With r2SCAN+rVV10, we obtain for monoclinic KIn3Cl6 (P21/c, No. 14) an energy above the ground-state hull of 29 meV per atom, a cohesive energy of 3.12 eV/atom and a crystallographic density Dx of 3.42 g/cc.
With r2SCAN+SOC, we obtain for hexagonal NaBaAs (P-62m, No. 189) a valence-band spin splitting of 0.00 meV and an energy separation of the spin-split conduction bands of 0.00 meV.
With r2SCAN, we obtain for cubic Ag3Sn (Pm-3m, No. 221) (remark: metallic, and in good metals electrons carry most of the heat) a κe (Wiedemann–Franz, 300 K) of 90 W/(m·K), a B/G ratio of 3.87, a vl of 3.49 km/s, a vt of 1.53 km/s, a Debye velocity of 1.73 km/s, a θD of 193 K and a lower limit of lattice thermal conductivity of 0.51 W/(m·K).
Calculations on Zr5Ga6 (Cmmm) with r2SCAN yield a mean Zr Bader volume of 16.5 Å^3 and a mean Ga Bader volume of 20.9 Å^3.
With r2SCAN+U, we obtain for monoclinic Ba2CoTiO6 (C2/m, No. 12) a volume of 13.3 A^3/atom.
Calculations on Hg2SeS (P3m1) with r2SCAN+rVV10 yield a mean Hg Bader volume of 26.2 Å^3, a mean Se Bader volume of 29.9 Å^3 and a mean S Bader volume of 26.7 Å^3.
With r2SCAN, we obtain for tetragonal YPd6Al (P4/mmm, No. 123) a mean Y Bader volume of 13.1 Å^3, a mean Pd Bader volume of 17.7 Å^3 and a mean Al Bader volume of 7.6 Å^3.
With r2SCAN, we obtain for tetragonal Y5InSn2 (I4/mcm, No. 140) a dip position in the reflection spectrum of 390 nm and a reflectivity at the dip wavelength of 36 %.
With r2SCAN+rVV10, we obtain for trigonal Mg3Ge2O5(OH)4 (P31m, No. 157) a conduction-band density-of-states effective mass of 0.51 m_e, an electron effective density of states (Nc) at 300 K of 9e+18 cm^-3, a splitting between the lowest and second-lowest conduction bands of 3.66 eV, an effective mass of holes of 4.5 m_e, a density of states effective mass of holes of 9.9 m_e and an effective density of states in the valence band at 300 K of 7.8e+20 cm^-3.
With r2SCAN, we obtain for rhombohedral Ba3Pd2 (R-3c, No. 167) a volume of 40.1 A^3/atom.
Calculations on orthorhombic La4PtGa3 (Pmm2, No. 25) with r2SCAN yield a DOS(EF) of 0.84 per eV per atom.
With r2SCAN+rVV10, we obtain for tetragonal Ga2TeS4 (I4/m, No. 87) an elastic stiffness C16 of -2.5 GPa.
With r2SCAN, we obtain for Zr7Rh2Pt2 (Imm2) an interband ε2 at 0.5 eV of 105, an interband ε2 at 0.75 eV of 62, an interband ε2 at 1 eV of 44, an interband ε2 at 1.25 eV of 38, an interband ε2 at 1.5 eV of 29 and an interband ε2 at 2 eV of 21.
With r2SCAN, we obtain for orthorhombic Sc5Rh6Al (Immm, No. 71) (remark: metallic, and in good metals electrons carry most of the heat) a B/G ratio of 2.26, a vl of 5.78 km/s, a vt of 3.05 km/s, a Debye velocity of 3.41 km/s, a θD of 403 K and a lower limit of lattice thermal conductivity of 1.0 W/(m·K).
Calculations on monoclinic Mg5Zr (C2/m, No. 12) with r2SCAN yield a zirconium electric field gradient (Vzz) of 1.50 ×10²¹ V/m², an asymmetry parameter η of the Zr EFG tensor of 0.30, a magnitude of e²qQ/h at the Zr site of 6.39 MHz and a highest NQR transition frequency for Zr of 1.88 MHz.
Calculations on monoclinic Rb3Th2PuSe6 (C2/m, No. 12) with r2SCAN+rVV10 yield a calculated VBM–CBM gap of 0.00 eV.